r2SCAN+rVV10//rev-vdW-DF2 predicts that NH2 adsorbed on Ir(111) precovered with 1.9 (Cp) per nm² (1.61 nm² cell) (remark: the same calculation in rev-vdW-DF2 missed its lab check on clean surfaces; the layer rearranges into a lower form than its reference) has a formation energy (against NH3(g) and H2(g)) of -0.30 eV.

RPBE//rev-vdW-DF2 gives NH2NH adsorbed on the Ru(10-15) surface with 1.8 preadsorbed EtCp ligands per nm² (in-plane cell area 1.69 nm²) (remark: the same calculation in rev-vdW-DF2 missed its lab check on clean surfaces) a formation energy (against NH3(g) and H2(g)) of 1.42 eV.

DFT-HSE06 gives Si on Hf's site near the interface of Hf0.5Zr0.5O2/SiO2 on Si(001) (0.7 Å into the amorphous Hf0.5Zr0.5O2 from interface 2, the first interface of SiO2 with Hf0.5Zr0.5O2, at a site bonded to 6 O, Fermi level at the VBM of Si, against Si and hcp Hf) (remark: one site in one model; not converged with the cell's size; a hybrid's energy for a metal is a doubtful reference; not checked against measurements) a formation energy (charge 0) of 2.35 eV.

DFT-HSE06 gives V_Ga near the HfO2/GaN(0001) interface (4.2 Å into the GaN from interface 2, the N face, (000-1), of GaN against HfO2, at a site bonded to 4 N, Fermi level at the VBM of GaN, against α-Ga) (remark: one site in one model; the defect moves or rebonds away from this site; includes a wider rearrangement of the stack; a hybrid's energy for a metal is a doubtful reference; not checked against measurements) a formation energy (charge +3) of 3.68 eV.

rev-vdW-DF2 predicts that NiCp adsorbed on Al-terminated Ni2Al3(10-11) (remark: this method missed its lab check) has a formation energy (against Ni(s), CH4(g) and H2(g)) of 3.54 eV.

HSE06 (relaxed in HSE06) gives interstitial fluorine in low-density amorphous InGaZnO4 (4.75 g/cm³) (site where it relaxes to a fluoride ion in charge state -1, F coordinated to two In atoms at 2.14 and 2.22 Å, EF at the CBM, relative to ½F2) (remark: a learned potential made the glass; not checked against measurements; one site in one model) a formation energy (charge -1) of -3.35 eV.

r2SCAN+rVV10//rev-vdW-DF2 predicts that HCOO on Mo(321) with 1.2 preadsorbed C6H6 per nm² (in-plane cell area 1.67 nm²) (remark: the same calculation in rev-vdW-DF2 missed its lab check on clean surfaces) has a formation energy (against H2O(g), CH4(g) and H2(g)) of -0.39 eV.

optB88-vdW//rev-vdW-DF2 predicts that Hf(CH2)(CH3)Cp2 adsorbed on Hf/N-terminated HfN(100) (remark: the same calculation in rev-vdW-DF2 missed its lab check) has a formation energy (against Hf(s), CH4(g) and H2(g)) of 9.43 eV.

HSE06+D3(BJ) predicts that the H interstitial near the amorphous Al2O3/monolayer WSe2 interface (0.4 Å into the monolayer WSe2 from interface 2, bonded to 1 O at charge +1, bonded to 1 Al at charge -1, Fermi level at the VBM of monolayer WSe2, against H2 molecules) (remark: one site in one model; includes a wider rearrangement of the stack; not converged with the cell's size; its depth differs with its charge; not checked against measurements) has a formation energy (charge +1) of -0.75 eV.

rev-vdW-DF2 predicts that Al(CH3)2Cp adsorbed on Al/Ru-terminated RuAl(110) (remark: this method missed its lab check; an adsorbate's ring lies on the surface, and has nearly left its metal; some starts fell apart, so it may be short-lived) has a formation energy (against Al(CH3)2Cp(g)) of -3.04 eV and a formation energy (against Al(s), CH4(g) and H2(g)) of 4.00 eV.

DFT-HSE06 gives an O vacancy near where SiO2 meets the (1-100) face of 4H-SiC (5.5 Å into the amorphous SiO2 from interface 1, at a site bonded to 2 Si, Fermi level at the VBM of 4H-SiC, against O2 molecules) (remark: one site in one model; not checked against measurements) a formation energy (charge +2) of 4.99 eV, a formation energy (charge +1) of 5.83 eV and a formation energy (charge 0) of 6.07 eV.

r2SCAN+rVV10//rev-vdW-DF2 predicts that CH2CCHC/Rh(100) (remark: the same calculation in rev-vdW-DF2 missed its lab check) has a formation energy (against CH4(g) and H2(g)) of 3.95 eV.

RPBE//rev-vdW-DF2 gives CH3CNCH(CH2)CH2 adspecies on the Al termination of NiAl(100) (remark: the same calculation in rev-vdW-DF2 missed its lab check) a formation energy (against CH4(g), NH3(g) and H2(g)) of 4.98 eV.

HISS predicts that N-doped amorphous Ga-Zn-O (one N_O, Ga:Zn = 2:1) (for EF at the conduction band minimum and ½N2 and ½O2 reservoirs, at the oxygen site formerly bound to gallium at 1.83 and 1.84 Å and zinc at 2.02 Å) (remark: a learned potential made the glass; not checked against measurements, and a related check on crystals missed; a single hole may be bound too weakly; one site in one model) has a formation energy (charge 0) of 4.65 eV.

r2SCAN+rVV10//rev-vdW-DF2 gives SiH2I adsorbed on Ni/Si-terminated NiSi(111) precovered with 1.7 CH2CHCH2 per nm² (1.16 nm² cell) (remark: the same calculation in rev-vdW-DF2 missed its lab check on clean surfaces) a formation energy (against SiH4(g), HI(g) and H2(g)) of -1.95 eV and a change in adsorption energy from the clean surface (positive if weaker) of 0.01 eV.

r2SCAN+rVV10//rev-vdW-DF2 predicts that NiCp adsorbed on Si-terminated NiSi2(111) precovered with 15.6 Ni per nm² (in-plane cell area 1.15 nm²) (remark: the same calculation in rev-vdW-DF2 missed its lab check on clean surfaces) has a formation energy (against Ni(s), CH4(g) and H2(g)) of 5.27 eV.

rev-vdW-DF2 gives TaF adsorbed on Si-terminated TaSi2(10-12) precovered with 2.6 SiCl per nm² (1.53 nm² cell) (remark: this method missed its lab check on clean surfaces) a formation energy (against Ta(s), HF(g) and H2(g)) of -2.08 eV and a change in adsorption energy from the clean surface (positive if weaker) of -0.46 eV.

HISS gives an O vacancy near the interface of SiO2 on Si3N4 (model 2) (2.2 Å into the amorphous SiO2 from interface 1, at a site bonded to 2 Si, Fermi level at the VBM of amorphous Si3N4, against O2 molecules) (remark: one site in one model; not checked against measurements) a formation energy (charge +2) of 5.01 eV, a formation energy (charge +1) of 5.91 eV, a formation energy (charge 0) of 6.43 eV and a formation energy (charge -1) of 11.16 eV.

RPBE//rev-vdW-DF2 gives Al(N(CH3)2)I adsorbed on Al-terminated D023-ZrAl3(110) (remark: the same calculation in rev-vdW-DF2 missed its lab check) a formation energy (against Al(s), CH4(g), NH3(g), HI(g) and H2(g)) of -0.07 eV.

rev-vdW-DF2 predicts that Al(C2H5)2Cp adsorbed on Al/Cu-terminated η2-CuAl(001) (axes b < c < a) (remark: this method missed its lab check; an adsorbate's ring lies on the surface, and has nearly left its metal) has a formation energy (against Al(C2H5)2Cp(g)) of -1.62 eV and a formation energy (against Al(s), CH4(g) and H2(g)) of 7.01 eV.

r2SCAN+rVV10//rev-vdW-DF2 gives SiH2SiH2 adsorbed on Ni-terminated δ-Ni2Si(100) (axes b < a < c) precovered with 13.4 Si per nm² (1.05 nm² cell) (remark: the same calculation in rev-vdW-DF2 missed its lab check on clean surfaces; the surface itself rearranges) a formation energy (against SiH4(g) and H2(g)) of -1.22 eV and a change in adsorption energy from the clean surface (positive if weaker) of 1.58 eV.

rev-vdW-DF2 gives N(CH3)2 adsorbed on Al-terminated Al3Ta(110) precovered with 8.6 O per nm² (1.4 nm² cell) (remark: this method missed its lab check on clean surfaces; the surface itself rearranges; the layer rearranges into a lower form than its reference; the search may have missed a lower arrangement of the layer) a formation energy (against CH4(g), NH3(g) and H2(g)) of -0.02 eV and a change in adsorption energy from the clean surface (positive if weaker) of -0.63 eV.

DFT-r2SCAN gives interstitial O near the interface of HfO2 on Si(001) (0.6 Å into the Si from interface 2, the lower (001) face of Si against HfO2, bonded to 2 Si at charge 0, bonded to 1 Hf + 1 Si at charge -2, Fermi level at the VBM of Si, against O2 molecules) (remark: one site in one model; not checked against measurements) a formation energy (charge 0) of -3.94 eV.

HISS gives O on N's site near the interface of Al2O3 on GaN(0001) (6.1 Å into the GaN from interface 2, the N face, (000-1), of GaN against Al2O3, at a site bonded to 4 Ga, Fermi level at the VBM of GaN, against O2 molecules and N2 molecules) (remark: one site in one model; not checked against measurements) a formation energy (charge +1) of -4.54 eV.